Task: estimate the DFT (PBEsol) result for triclinic Sr2BiSbV2O10 in P1.
Answer: formation energy -2.36 eV atom⁻¹